DFT results

DD-PBE0 on HSE06 geometries predicts that C on O's site next to interstitial F in monoclinic HfO2 (space group P21/c) (charge 0, spin 1/2, on the O site with 3 Hf at a mean 2.08 Å, about C1 symmetry, nucleus: O with 4 Hf at 2.11 to 2.26 Å, 2.95 Å from the atom with the most spin) (remark: a lower, rearranged state exists) has an isotropic ¹⁷O hyperfine coupling a of -11.3 MHz, an axial ¹⁷O hyperfine coupling b (A∥ = a + 2b) of -2.65 MHz, a quadrupole coupling eQVzz/h of ¹⁷O of -0.91 MHz and a net spin on the atom (in its Voronoi cell) of 0.023 electrons.
scalar-relativistic r²SCAN gives the Nb + Ag system (two neutral atoms in free space) (lowest-energy state found, with respect to the isolated atoms) (remark: not checked against measurements) an interaction energy (2.2 Å apart) of -0.438 eV and an interaction energy (2.4 Å apart) of -1.217 eV.